compound, system, functional, remark, result
OH-terminated α-cristobalite SiO2(101) bearing 4.9 single Si–OH groups per square nanometer, "Al atom (bonded to 3 C, and to O of the surface) of intact adsorbed Al2Me6, 0.61 nm⁻² coverage", r2SCAN on r2SCAN+rVV10 geometries, "partly dissociated, with a bond stretched by over 18%", "Bader charge of Al (ground state) 2.32 e; Bader charge of Al (with the core hole, counting its charge) 2.42 e; adsorbate's gain of Bader electrons with the core hole (which overstates the charge transfer) 0.13"
amorphous Si3N4 surface with 4.3 NH2 nm⁻² and 4.3 NH nm⁻², "reaction N-H* + Hf(NMe2)4 → N-Hf(NMe2)3* + HNMe2 (Hf(NMe2)4 = tetrakis(dimethylamido)hafnium) at a full inhibitor layer of hexafluoroacetylacetone (enol) (bound by Hhfac + NH2* → C5HO2F6* + NH3; 1.7 per nm²), cell footprint 1.16 nm², gas pressure set to 10 Pa", transition-state theory on rev-vdW-DF2//r2SCAN+rVV10, not checked against measurements; its edge-sharing tetrahedra may be unusually reactive; one patch of a glass that a learned potential made; the slab has a lower form; with estimated vibrations, Arrhenius activation energy of the reaction from the adsorbed state (250 °C) 2.14 eV; log10 of the rate constant of the reaction from the adsorbed state in s⁻¹ (250 °C) -12.0; log10 of the reaction probability per collision (250 °C) -26.7
"amorphous WO3 with 4.1 OH per nm² (a model of tungsten's native oxide), carrying the product of O-H* + MoO2Cl2 → O-MoO2Cl* + HCl", "reaction MoO2Cl* + H2 → (MoO2Cl·H2)* (with its H-H bond parted), slab cell with a surface area of 1.46 nm²", r2SCAN+rVV10, one patch of a glass that a learned potential made; the path was followed in a higher electronic state; the precursor's own reaction is doubtful, length of the new H-O bond in the product (shorter of two) 0.96 Å; length of the new H-O bond in the product (longer of two) 0.97 Å
surface reaction SiCl3OC(CH3)(CHC(CH3)(O))(ads) → acac(ads) + SiCl3(ads) on PtSi(011) with Si termination (lattice parameters b < a < c), acac: acetylacetonate, r2SCAN+rVV10//rev-vdW-DF2, "the same calculation in rev-vdW-DF2 missed its lab check; only an estimate, as no saddle converged", energy of the transition state relative to the gas-phase reactant -1.55 eV